DFT results

a-InGaZnO (In:Ga:Zn = 10:1:1), O atom (bonded to 3 In; 2.82 Å from the defect) at an O vacancy (charge 0; the missing O was bonded to 4 In; nearest metals In at 1.5 Å, In at 1.9 Å, In at 2.4 Å, In at 2.6 Å and In at 3.7 Å) | LAK on r2SCAN geometries (remark: such values missed their lab check; a learned potential made the glass; includes a lasting rearrangement of the glass) | ¹⁷O NMR quadrupolar coupling parameter C_Q: 3.70 MHz
amorphous Ga-Zn-O with Ga:Zn = 1:1, O atom (bonded to 1 Ga and 3 Zn; 3.94 Å from the defect) at interstitial H (charge -1; as a hydroxyl; nearest metals Ga at 2.4 Å, Zn at 2.5 Å, Zn at 2.5 Å, Ga at 2.8 Å and Ga at 3.0 Å) | LAK on r2SCAN geometries (remark: such values missed their lab check; a learned potential made the glass; metals trap two of the electrons) | ¹⁷O NMR quadrupolar coupling parameter C_Q: -1.69 MHz
amorphous Ga-Zn-O with Ga:Zn = 2:1, O atom (bonded to 1 Ga and 2 Zn; 2.75 Å from the defect) at interstitial H (charge -1; as H on metal; nearest metals Ga at 1.6 Å, Ga at 2.7 Å, Zn at 3.0 Å, Zn at 3.0 Å and Ga at 3.1 Å) | r2SCAN (remark: such values missed their lab check; a learned potential made the glass; usually not the lowest form at this charge) | ¹⁷O NMR quadrupolar coupling parameter C_Q: 5.21 MHz | electric-field-gradient (EFG) asymmetry η: 0.08
amorphous In-Ga-O with In:Ga = 1:2, O atom (bonded to 1 In and 2 Ga; 3.99 Å from the defect) (the lower in coupling of 2 such) at an O vacancy holding two H (charge 0; as two H on metals; the missing O was bonded to 3 Ga; nearest metals Ga at 1.9 Å, Ga at 2.3 Å, Ga at 2.4 Å, Ga at 2.9 Å and Ga at 3.0 Å) | r2SCAN (remark: such values missed their lab check; a learned potential made the glass) | ¹⁷O NMR quadrupolar coupling parameter C_Q: 5.08 MHz | electric-field-gradient (EFG) asymmetry η: 0.72
amorphous In-Zn-O with In:Zn = 5:1, O atom (bonded to 4 In at 2.11 to 2.31 Å), non-defective cell, melt-quench realization 5 | r2SCAN with semicore states (remark: such values missed their lab check; a learned potential made the glass) | ¹⁷O NMR quadrupolar coupling parameter C_Q: 2.63 MHz
a-InGaZnO (In:Ga:Zn = 3:1:1), O atom (bonded to 1 In and 3 Zn; 3.20 Å from the defect) at an O vacancy (charge 0; the missing O was bonded to 2 In and 2 Zn; nearest metals Zn at 1.6 Å, Zn at 1.8 Å, In at 1.8 Å, In at 2.5 Å and Zn at 3.7 Å) | LAK on r2SCAN geometries (remark: such values missed their lab check; a learned potential made the glass) | ¹⁷O NMR quadrupolar coupling parameter C_Q: -1.37 MHz
amorphous In-Ga oxide (In:Ga = 2:1), O atom (bonded to 2 In and 2 Ga; 2.52 Å from the defect) at an O vacancy holding two H (charge 0; as two H on metals; the missing O was bonded to 2 In and 2 Ga; nearest metals In at 1.9 Å, Ga at 2.1 Å, In at 2.1 Å, Ga at 2.9 Å and Ga at 3.4 Å) | HSE06 on r2SCAN geometries (remark: such values missed their lab check; a learned potential made the glass; includes a lasting rearrangement of the glass) | ¹⁷O NMR quadrupolar coupling parameter C_Q: 0.77 MHz
amorphous In-Zn-O with In:Zn = 1:5, O atom (bonded to 1 In and 3 Zn; 3.98 Å from the defect) at an O vacancy holding one H (charge +1; as H on metal; the missing O was bonded to 2 In and 1 Zn; nearest metals Zn at 2.0 Å, In at 2.1 Å, In at 2.5 Å, Zn at 2.8 Å and Zn at 3.2 Å) | HSE06 on r2SCAN geometries (remark: such values missed their lab check; a learned potential made the glass) | ¹⁷O NMR quadrupolar coupling parameter C_Q: -3.82 MHz
a-InGaZnO (In:Ga:Zn = 3:2:1), O atom (bonded to 2 Ga and 1 Zn; 2.70 Å from the defect) at interstitial H (charge -1; as H on metal; nearest metals Ga at 1.7 Å, Ga at 1.9 Å, Ga at 2.8 Å, Ga at 2.9 Å and In at 3.3 Å) | r2SCAN (remark: such values missed their lab check; a learned potential made the glass; usually not the lowest form at this charge) | ¹⁷O NMR quadrupolar coupling parameter C_Q: 5.60 MHz | electric-field-gradient (EFG) asymmetry η: 0.19
a-InGaZnO (In:Ga:Zn = 1:4:1), O atom (bonded to 1 In, 1 Ga and 1 Zn; 3.39 Å from the defect) at an O vacancy (charge +2; the missing O was bonded to 3 Ga; nearest metals Ga at 1.7 Å, Ga at 2.3 Å, Ga at 2.3 Å, Ga at 3.4 Å and Ga at 3.6 Å) | HSE06 on r2SCAN geometries (remark: such values missed their lab check; a learned potential made the glass) | ¹⁷O NMR quadrupolar coupling parameter C_Q: 5.10 MHz
a-InGaZnO (In:Ga:Zn = 5:1:6), O atom (bonded to 4 In; 3.52 Å from the defect) at interstitial H (charge -1; as H on metal; nearest metals Zn at 1.6 Å, In at 2.6 Å, Zn at 2.7 Å, Ga at 3.1 Å and Zn at 3.1 Å) | r2SCAN (remark: such values missed their lab check; a learned potential made the glass; usually not the lowest form at this charge; includes a lasting rearrangement of the glass) | ¹⁷O NMR quadrupolar coupling parameter C_Q: -3.07 MHz | electric-field-gradient (EFG) asymmetry η: 0.39
a-InGaZnO (In:Ga:Zn = 2:3:1), O atom (bonded to 2 In and 1 Ga; 1.71 Å from the defect) at an O vacancy (charge +2; the missing O was bonded to 2 In and 2 Ga; nearest metals Ga at 2.1 Å, In at 2.3 Å, Ga at 2.4 Å, In at 2.7 Å and Ga at 3.3 Å) | r2SCAN (remark: such values missed their lab check; a learned potential made the glass) | ¹⁷O NMR quadrupolar coupling parameter C_Q: 4.29 MHz | electric-field-gradient (EFG) asymmetry η: 0.65